DFT results

Ir5 Mg1 Mo4 (P4/mmm); PBEsol; lowest zone-center optical phonon frequency (negative if imaginary): 54.09 cm⁻¹
In1 Rh5 Sc4 (P4/mmm); PBEsol; lowest zone-center optical phonon frequency (negative if imaginary): 55.98 cm⁻¹
Al2 Cr1 (I4₁/amd); MACE-MPA-0 (machine-learned potential); lowest zone-center optical phonon frequency (negative if imaginary): 103.2 cm⁻¹
Ag1 B1 Pt2 (R3m); PBEsol; lowest zone-center optical phonon frequency (negative if imaginary): 69.40 cm⁻¹
Ni2 V1 Zn1 (P4/mmm); LDA; lowest zone-center optical phonon frequency (negative if imaginary): 154.9 cm⁻¹
Ag6 La5 Sr1 (Cmmm); MACE-MPA-0 (machine-learned potential); lowest zone-center optical phonon frequency (negative if imaginary): 31.26 cm⁻¹
Ag1 Cu1 In1 Y1 (F4̄3m); PET-OMat-S (machine-learned potential); lowest zone-center optical phonon frequency (negative if imaginary): 90.38 cm⁻¹
Al1 Ga2 In1 O6 (R3̄); PBEsol; lowest zone-center optical phonon frequency (negative if imaginary): 112.8 cm⁻¹
CaAg2GaS4 (I-42m); PBEsol; lowest zone-center optical phonon frequency (negative if imaginary): 14.38 cm⁻¹
Cu5 Pd2 Rh1 (I4/mmm); PBEsol; lowest zone-center optical phonon frequency (negative if imaginary): 115.9 cm⁻¹
Mo1 P2 V1 (P3̄m1); PBEsol; lowest zone-center optical phonon frequency (negative if imaginary): 227.7 cm⁻¹
Al1 Cu1 Ir1 Ni1 (F4̄3m); PET-OMat-S (machine-learned potential); lowest zone-center optical phonon frequency (negative if imaginary): 159.9 cm⁻¹
Ag1 Au3 Sn3 (R3̄); PET-MAD-S 1.6 (machine-learned potential); lowest zone-center optical phonon frequency (negative if imaginary): 25.69 cm⁻¹
Cd1 Na2 S1 Te1 (P3m1); PBEsol; lowest zone-center optical phonon frequency (negative if imaginary): 76.10 cm⁻¹
Cu3 Pt2 (P4₂/m); PET-OMAD-S (machine-learned potential); lowest zone-center optical phonon frequency (negative if imaginary): 84.59 cm⁻¹
Ca1 Cu1 In1 (P6̄2m); PBEsol; lowest zone-center optical phonon frequency (negative if imaginary): 81.70 cm⁻¹